V$_3$CrP$_4$ (Pm, no. 6), in the CrMn$_3$P$_4$ lattice by DFT-PBEsol => average nearest-neighbor distance 2.260 Å, ⟨d$_{NN}$⟩ (V site, 6-fold coordination) 2.330 Å
W$_2$TaS$_4$Se$_2$ (Cm, no. 8), +2.25% shear, axes [100] and [010] by rev-vdW-DF2 => average nearest-neighbor distance 2.449 Å, minimum distance from W to its nearest neighbors 2.402 Å, maximum distance from W to its first-shell neighbors 2.558 Å